Computed values

Within DFT-r2SCAN, Ga1 In1 O5 Zn2 (P63/mmc) is found to have a rms displacement along one axis at 298 K (Zn) of 0.081 Å, a rms displacement along one axis at 298 K (In) of 0.070 Å, a rms displacement along one axis at 298 K (Ga) of 0.068 Å and a rms displacement along one axis at 298 K (O) of 0.078 Å.
Within DFT-r2SCAN, HgMoO4 (C2/c) is found to have a rms displacement along one axis at 298 K (Hg) of 0.101 Å, a rms displacement along one axis at 298 K (Mo) of 0.085 Å and a rms displacement along one axis at 298 K (O) of 0.113 Å.
Within DFT-r2SCAN, Ba1 O4 Si1 Sr1 (P212121) is found to have a rms displacement along one axis at 298 K (Ba) of 0.084 Å, a rms displacement along one axis at 298 K (Sr) of 0.081 Å, a rms displacement along one axis at 298 K (Si) of 0.068 Å and a rms displacement along one axis at 298 K (O) of 0.100 Å.
Within DFT-r2SCAN, Fe1 Ni1 Sb2 Zr2 (R3m) is found to have a rms displacement along one axis at 298 K (Zr) of 0.063 Å, a rms displacement along one axis at 298 K (Fe) of 0.062 Å, a rms displacement along one axis at 298 K (Ni) of 0.070 Å and a rms displacement along one axis at 298 K (Sb) of 0.063 Å.
stannite Cu2CdSnSe4 (I-42m) was studied in DFT-r2SCAN, where its rms displacement along one axis at 298 K (Cu) equals 0.143 Å, its rms displacement along one axis at 298 K (Cd) equals 0.132 Å, its rms displacement along one axis at 298 K (Sn) equals 0.103 Å and its rms displacement along one axis at 298 K (Se) equals 0.110 Å.
Within DFT-r2SCAN, Ge1 O4 Sn1 (I41md) is found to have a rms displacement along one axis at 298 K (Sn) of 0.054 Å, a rms displacement along one axis at 298 K (Ge) of 0.057 Å and a rms displacement along one axis at 298 K (O) of 0.070 Å.
Within r2SCAN+U, B2 Ni1 O6 V1 (P-1) is found to have a rms displacement along one axis at 298 K (Ni) of 0.064 Å, a rms displacement along one axis at 298 K (V) of 0.057 Å, a rms displacement along one axis at 298 K (B) of 0.066 Å and a rms displacement along one axis at 298 K (O) of 0.070 Å.
Within DFT-r2SCAN, CoNi7Si8 (P-1) is found to have a rms displacement along one axis at 298 K (Co) of 0.062 Å, a rms displacement along one axis at 298 K (Ni) of 0.066 Å and a rms displacement along one axis at 298 K (Si) of 0.069 Å.